When rhombohedral Hf₅Al₆C₉ (space group R-3m) is calculated with r2SCAN meta-GGA, the calculated band gap is 0.00 eV.
When the orthorhombic Ca₂LaTi₃N₆(0 3 1) surface (space group Pmmn) is calculated with r2SCAN meta-GGA, the surface energy per unit area is 1.31 J m⁻².
When SrLuNiH5 (space group P21/m) is calculated with Meep, on r2SCAN with the gap of HSE06, the wire grid polarizer contrast ratio at 193 nm is 40.5 dB and the wire grid polarizer transmission (193 nm) is 26 %.
We ran r2SCAN meta-GGA on tetragonal Ag₂AlBSe₄ (space group I-4) (remark: without LO-TO splitting) and found that its top zone-centre optical mode is 538 cm-1.
When cubic MgS (space group F-43m) (temperature: 300, grain: 20) is calculated with Boltzmann equation in PET-MAD, on a structure that the potential relaxed and DFT didn't, the average lattice thermal conductivity at room temperature for a grain size of 20 nm (BTE, machine-learning potential) is 10.74 W/m·K.
We ran r2SCAN meta-GGA on orthorhombic CsPt₉CuSiAs₂ (space group Pmma) and found that its shear elastic modulus is 49 GPa and its E is 125 GPa.
We ran AMSET without the carriers' screening of phonons (r2SCAN's bands fitted to HSE06's, with spin-orbit coupling) on α-Mg₃Sb₂ and found that its polar optical phonon (POP) fraction of intrinsic hole scattering at 600 K is 96 %, its thermoelectric power factor (PF) anisotropy ratio, best/worst axis, with hole doping optimized for the best axis (AMSET, T = 600 K) is 3.4, its maximum p-type power factor along the best axis at 600 K from AMSET is 10.6 μW/(cm K²), its AMSET electrical conductivity at 600 K for a hole concentration of 10¹⁹ cm⁻³ is 53 S/cm and its hole drift mobility μ computed using AMSET at a carrier density of 10¹⁹ cm⁻³ and 600 K is 33 cm²/Vs.
When DyMnB4 (space group Pbam) (double counting: fixed, bands: r2scan, kelvin: 600) is calculated with r2SCAN+DMFT at 600 K with a fixed double counting, paramagnetic, with an assumed rate for phonons (remark: with mostly assumed scattering), the dc resistivity ρ at T = 600 K (DMFT) is 173 μΩ cm.